* ZnSe (F-43m) with 6.25% of the Zn atoms replaced by Ga (1.4×10²¹ cm⁻³), neutral dopants in a periodic supercell, undoped r2SCAN lattice parameters, without SOC: TASK on r2SCAN geometries (remark: not checked against measurements; its carriers are neither clearly free nor bound) calculated mean energy of the majority-spin Ga s level in the gap above the valence band edge 2.44 eV, calculated E − EV at the bottom of the majority-spin Ga s gap level 2.21 eV, calculated highest energy of the majority-spin Ga s-like gap state above the top of the valence band 2.50 eV, majority-spin in-gap Ga s level occupation 100 %, Ga site projection of the spin-majority Ga s-derived gap state 37 %